DFT results

When elpasolite NaCs₂SbCl₆ is calculated with r2SCAN+rVV10 shifted to the HSE06 gap, the zero-frequency electronic refractive index is 1.85, the ε$_{∞}$ is 3.42, the refractive index n (λ = 589 nm) is 1.91, the reciprocal dispersive power is 19, the optical absorption edge at 1 μm⁻¹ (direct transitions only) is 4.08 eV and the calculated absorption onset energy minus bandgap is 0.19 eV.

When CsIrHBr6 (P1) is calculated with r2SCAN+rVV10 shifted to the HSE06 gap, the zero-frequency electronic refractive index is 2.73, the ε$_{∞}$ is 7.45, the refractive index n (λ = 589 nm) is 1.60, the long-wavelength Δn is 1.218, the Δn at 589 nm is 0.765 and the optical absorption edge at 1 μm⁻¹ (direct transitions only) is 0.98 eV.

When orthorhombic AgF$_{2}$ is calculated with r2SCAN shifted to the HSE06 gap, the zero-frequency electronic refractive index is 2.15, the ε$_{∞}$ is 4.63, the refractive index n (λ = 589 nm) is 2.52, the long-wavelength Δn is 0.694, the Δn at 589 nm is 1.102 and the optical absorption edge at 1 μm⁻¹ (direct transitions only) is 2.68 eV.

We ran r2SCAN shifted to the HSE06 gap on Na$_{3}$Li$_{3}$In$_{2}$F$_{12}$ garnet and found that its zero-frequency electronic refractive index is 1.39, its ε$_{∞}$ is 1.95, its refractive index n (λ = 589 nm) is 1.40, its reciprocal dispersive power is 88, its optical absorption edge at 1 μm⁻¹ (direct transitions only) is 8.00 eV and its calculated absorption onset energy minus bandgap is 0.35 eV.

When C$_{10}$H$_{5}$ClO$_{3}$ (No. 2) is calculated with r2SCAN+rVV10 shifted to the HSE06 gap, the zero-frequency electronic refractive index is 1.88, the ε$_{∞}$ is 3.52, the refractive index n (λ = 589 nm) is 1.95, the long-wavelength Δn is 0.545, the Δn at 589 nm is 0.636 and the reciprocal dispersive power is 15.

We ran r2SCAN+rVV10 shifted to the HSE06 gap on Ag$_{3}$Ru(NH$_{3}$)$_{6}$(CN)$_{6}$·2H$_{2}$O (No. 2) and found that its zero-frequency electronic refractive index is 1.72, its ε$_{∞}$ is 2.96, its refractive index n (λ = 589 nm) is 1.75, its long-wavelength Δn is 0.091, its Δn at 589 nm is 0.083 and its optical absorption edge at 1 μm⁻¹ (direct transitions only) is 4.69 eV.

We ran r2SCAN+rVV10 shifted to the HSE06 gap on BaMgBiI (No. 166) and found that its zero-frequency electronic refractive index is 2.66, its ε$_{∞}$ is 7.07, its refractive index n (λ = 589 nm) is 3.34, its long-wavelength Δn is 0.078, its Δn at 589 nm is 0.426 and its optical absorption edge at 1 μm⁻¹ (direct transitions only) is 1.96 eV.

We ran r2SCAN+rVV10 shifted to the HSE06 gap on RbK2VSe4 (I-42m) and found that its zero-frequency electronic refractive index is 2.28, its ε$_{∞}$ is 5.22, its refractive index n (λ = 589 nm) is 2.84, its long-wavelength Δn is 0.004, its Δn at 589 nm is 0.047 and its optical absorption edge at 1 μm⁻¹ (direct transitions only) is 2.00 eV.

We ran r2SCAN shifted to the HSE06 gap on FeAs2 (Pnnm) and found that its zero-frequency electronic refractive index is 4.05, its ε$_{∞}$ is 16.4, its refractive index n (λ = 589 nm) is 4.94, its long-wavelength Δn is 0.290, its Δn at 589 nm is 0.931 and its optical absorption edge at 1 μm⁻¹ (direct transitions only) is 1.74 eV.

When Cs$_{2}$KAgO$_{2}$ (No. 58) is calculated with r2SCAN+rVV10 shifted to the HSE06 gap, the zero-frequency electronic refractive index is 1.93, the ε$_{∞}$ is 3.74, the refractive index n (λ = 589 nm) is 2.01, the long-wavelength Δn is 0.033, the Δn at 589 nm is 0.042 and the reciprocal dispersive power is 16.

When Am(HF)(BF$_{4}$)$_{2}$F (No. 11) is calculated with r2SCAN shifted to the HSE06 gap, the zero-frequency electronic refractive index is 1.41, the ε$_{∞}$ is 2.00, the refractive index n (λ = 589 nm) is 1.42, the long-wavelength Δn is 0.015, the Δn at 589 nm is 0.020 and the reciprocal dispersive power is 54.

We ran r2SCAN+rVV10 shifted to the HSE06 gap on TlBeGaBr$_{4}$ (No. 11) and found that its zero-frequency electronic refractive index is 2.12, its ε$_{∞}$ is 4.47, its refractive index n (λ = 589 nm) is 2.20, its long-wavelength Δn is 0.080, its Δn at 589 nm is 0.090 and its reciprocal dispersive power is 18.

We ran r2SCAN+rVV10 shifted to the HSE06 gap on C$_{10}$H$_{18}$P$_{2}$Pb (No. 15) and found that its zero-frequency electronic refractive index is 2.02, its ε$_{∞}$ is 4.08, its refractive index n (λ = 589 nm) is 2.15, its long-wavelength Δn is 0.263, its Δn at 589 nm is 0.392 and its optical absorption edge at 1 μm⁻¹ (direct transitions only) is 3.15 eV.

When Pt$_{2}$IrO$_{6}$ (No. 12) is calculated with r2SCAN+rVV10 shifted to the HSE06 gap, the zero-frequency electronic refractive index is 2.88, the ε$_{∞}$ is 8.32, the refractive index n (λ = 589 nm) is 3.46, the long-wavelength Δn is 0.981, the Δn at 589 nm is 1.247 and the optical absorption edge at 1 μm⁻¹ (direct transitions only) is 1.83 eV.

We ran r2SCAN+rVV10 shifted to the HSE06 gap on monoclinic Li₃Sr₂USe₆ (C2/m) and found that its zero-frequency electronic refractive index is 2.39, its ε$_{∞}$ is 5.72, its refractive index n (λ = 589 nm) is 2.65, its long-wavelength Δn is 0.007, its Δn at 589 nm is 0.042 and its optical absorption edge at 1 μm⁻¹ (direct transitions only) is 2.46 eV.

We ran r2SCAN shifted to the HSE06 gap on TlScCr$_{2}$O$_{8}$ (No. 164) and found that its zero-frequency electronic refractive index is 2.06, its ε$_{∞}$ is 4.26, its refractive index n (λ = 589 nm) is 2.16, its long-wavelength Δn is 0.006, its Δn at 589 nm is 0.009 and its reciprocal dispersive power is 15.

We ran r2SCAN+rVV10 shifted to the HSE06 gap on K$_{3}$H$_{2}$Br (No. 164) and found that its zero-frequency electronic refractive index is 1.60, its ε$_{∞}$ is 2.57, its refractive index n (λ = 589 nm) is 1.64, its long-wavelength Δn is 0.010, its Δn at 589 nm is 0.011 and its reciprocal dispersive power is 24.

When IrHCl4 (C2/c) is calculated with r2SCAN+rVV10 shifted to the HSE06 gap, the zero-frequency electronic refractive index is 1.96, the ε$_{∞}$ is 3.86, the refractive index n (λ = 589 nm) is 2.02, the long-wavelength Δn is 0.141, the Δn at 589 nm is 0.163 and the reciprocal dispersive power is 20.

Measurements on NdAl3B4O12 (huntite, R32) find a refractive index of 1.72 (along c). We ran r2SCAN shifted to the HSE06 gap on monoclinic NdAl₃B₄O₁₂ (C2/c, no. 15) and found that its zero-frequency electronic refractive index is 1.73, its ε$_{∞}$ is 2.99, its refractive index n (λ = 589 nm) is 1.74, its long-wavelength Δn is 0.074, its Δn at 589 nm is 0.076 and its reciprocal dispersive power is 75.

When RbCeF$_{4}$ (No. 62) is calculated with r2SCAN+U shifted to the HSE06 gap, the zero-frequency electronic refractive index is 1.51, the ε$_{∞}$ is 2.27, the refractive index n (λ = 589 nm) is 1.51, the long-wavelength Δn is 0.012, the Δn at 589 nm is 0.012 and the reciprocal dispersive power is 100.

We ran r2SCAN+rVV10 shifted to the HSE06 gap on Ca$_{5}$As$_{8}$ (No. 12) and found that its zero-frequency electronic refractive index is 3.22, its ε$_{∞}$ is 10.4, its refractive index n (λ = 589 nm) is 4.43, its long-wavelength Δn is 0.208, its Δn at 589 nm is 0.591 and its optical absorption edge at 1 μm⁻¹ (direct transitions only) is 1.67 eV.

When Al$_{2}$SeSCl$_{2}$ (No. 8) is calculated with r2SCAN+rVV10 shifted to the HSE06 gap, the zero-frequency electronic refractive index is 1.95, the ε$_{∞}$ is 3.79, the refractive index n (λ = 589 nm) is 1.99, the long-wavelength Δn is 0.067, the Δn at 589 nm is 0.079 and the reciprocal dispersive power is 29.

We ran r2SCAN shifted to the HSE06 gap on Bi$_{3}$AuO$_{6}$ (No. 36) and found that its zero-frequency electronic refractive index is 2.38, its ε$_{∞}$ is 5.67, its refractive index n (λ = 589 nm) is 2.50, its long-wavelength Δn is 0.201, its Δn at 589 nm is 0.261 and its reciprocal dispersive power is 13.

When MnIn$_{2}$Br$_{4}$ (No. 70) is calculated with r2SCAN+U+rVV10 shifted to the HSE06 gap, the zero-frequency electronic refractive index is 2.03, the ε$_{∞}$ is 4.13, the refractive index n (λ = 589 nm) is 2.14, the long-wavelength Δn is 0.088, the Δn at 589 nm is 0.107 and the reciprocal dispersive power is 13.